Simulation summary

Y4P3S (Pm-3m) by SevenNet-0 (machine-learned potential) → formation energy per atom -1.8 eV per atom